Computed values

formula; symmetry; functional; Debye temperature Θ_D from the average sound velocity [K]
orthorhombic Nb3Ru4Al; Cmmm; DFT-PBEsol; 360.4